DFT results

Zn2Al5 (C2/m)
functional: DFT (PBE)
lattice constant a: 9.446 Å
lattice constant b: 2.882 Å
lattice constant c: 8.374 Å

Al2NP (R3m), (11-20) surface, 6.9 Å film
functional: PW91
surface energy: 0.6 J/m²